PET-OMat-S (machine-learned potential) predicts that CoFe2MnNi2 (No. 99) has a ΔHf of -0.02 eV per atom. r2SCAN meta-GGA predicts that Au4BaMg6 (No. 187) has a ΔHf of -0.58 eV per atom. DFT (PBEsol) predicts that ordered YSb2O4Br0.5Cl0.5 (No. 139) has a ΔHf of -2.14 eV per atom. r2SCAN meta-GGA predicts that Ba2Ge2Mg6Si (No. 38) has a ΔHf of -0.36 eV per atom. DFT-LDA gives Ta2Ir2AlSb (I-42d) (remark: doubtful: it includes the strain energy of another functional's geometry) a ΔHf of -0.58 eV per atom. optB88-vdW gives ordered ZrSe0.5S0.5 (No. 7) a ΔHf of -1.59 eV per atom. r²SCAN+rVV10 gives F6ReSr (No. 225) (remark: doubtful: it includes the strain energy of another functional's geometry) a ΔHf of -3.04 eV per atom. r2SCAN meta-GGA predicts that Mg4O7Zn3 (No. 44) has a ΔHf of -2.36 eV per atom. HSE06 hybrid DFT gives BaCuFeGa5 (No. 12) (remark: doubtful) a ΔHf of -0.24 eV per atom. PET-OMat-S (machine-learned potential) predicts that YCuSi (P-6m2) has a ΔHf of -0.66 eV per atom. SevenNet-0 (machine-learned potential) predicts that a 2D sheet of Hf2S4Te2Zr (No. 12) (1 layer) (remark: doubtful: it includes the strain energy of another functional's geometry) has a ΔHf of -1.32 eV per atom. MS-PBEl gives ordered WTe1.75S0.25 (No. 6) (remark: doubtful: it includes the strain energy of another functional's geometry) a ΔHf of -0.11 eV per atom.